First-principles data

At the r2SCAN meta-GGA level, As at the Pd position (AsPd) in tetragonal Pd2Ti (space group I4/mmm, tetragonal) (1 out of 18) shows a substitution energy E_sub of -0.61 eV.